First-principles data

MnPt3O6 in Cmmm by DFT-r2SCAN -> largest atomic moment 4.21 μB, magnetisation 0.00 T, lead of parallel spins over the best other order -21 meV per magnetic atom
MnNi3 in P63/mmc by DFT-r2SCAN -> largest atomic moment 3.52 μB, magnetisation 1.43 T, size of the spin polarisation at Fermi level 43 %, lead of parallel spins over the best other order 87 meV per magnetic atom [observed: MnNi3 (Pm-3m): ordered moment 3.15 μB (for Mn, atomically ordered alloy, approximate value), saturation magnetisation 1.13 T (aged for maximum atomic ordering, approximate value)]